{"formula": "MgVO3", "sg": "Cmcm", "case": "Sb substituting for Mg, 1 in 6", "xc": "DFT-HSE06", "energy of substitution [eV]": 5.71}
{"formula": "intermetallic La3RhAl3Sn2", "sg": "P-62m, no. 189", "case": "(10-10) surface, 12.9 Å slab", "xc": "DFT-r2SCAN", "γ_surf [J/m²]": 0.86}
{"formula": "hafnium tantalum silicide HfTa4Si3", "sg": "I4/mcm, no. 140", "case": "(101) surface, 4.5 Å slab", "xc": "DFT-PBEsol", "workfunction [eV]": 4.17}
{"formula": "scandium monogermanide", "sg": "I41/amd, no. 141", "xc": "HISS", "D(E) averaged from about 0.2 eV below to about 0.2 eV above EF [states/eV per atom]": 0.567}
{"formula": "Cs2Al2P2S", "sg": "C2/m", "case": "(010) surface, 5.9 Å film", "xc": "DFT-HSE06", "calculated minimum direct energy gap [eV]": 2.104}
{"formula": "hafnium tantalum niobium telluride HfTaNbTe6", "sg": "Cm, no. 8", "xc": "rev-vdW-DF2", "ΔHf [eV/atom]": -0.51}
{"formula": "hafnium zirconium oxide Hf2ZrO", "sg": "Pnna, no. 52", "xc": "DFT-HSE06", "remark": "doubtful: it includes the strain energy of another functional's geometry", "ΔHf [eV/atom]": -1.42}
{"formula": "intermetallic Zr2PdGa", "sg": "P4/mmm, no. 123", "case": "(110) surface, 10.7 Å slab", "xc": "DFT (LDA)", "workfunction [eV]": 4.08}